DFT results

Compound & Symmetry & Theory & Remark & Mixing enthalpy with respect to Pm GaSb3SeTe5 and Pm GaSc3SeTe5 [meV atom⁻¹] \\
\hline
GaSbSc2SeTe5 & Pm & DFT (LDA) & doubtful: it includes the strain energy of another functional's geometry & 2.514 \\